## (010) orthorhombic lithium selenogallate surface
G₀W₀@r²SCAN, with the vacuum from r²SCAN results
IP (G0W0): 7.30 eV
EA (G0W0): 3.52 eV

## Ba5SrO6 (C2/m)
GGA-PBEsol results
net magnetization: 0.0 μB/atom

## (010) α-trizinc divanadate surface
the study of adsorption in HSE06+D4 (starting from r²SCAN's structures) results
E_ads(H) from HSE06+D4: -0.68 eV

## BaMg8Hg16Cd7S32 (I-42m, #121)
HSEsol results
net magnetization: 0.0 μB/atom